DFT results

Tl5SeBr2F [Cmc21] was studied in r²SCAN+rVV10, where its selenium electric field gradient (Vzz) equals -5.87 ×10²¹ V/m², its ηQ(Se) equals 0.08, its fluorine electric field gradient (Vzz) equals -2.30 ×10²¹ V/m² and its ηQ(F) equals 0.91.
intermetallic Y3Au7Sn3 [P63/m] was studied in r2SCAN meta-GGA, where its (ρλ)_max (worst transport axis) equals 23.9 ×10⁻¹⁶ Ω m².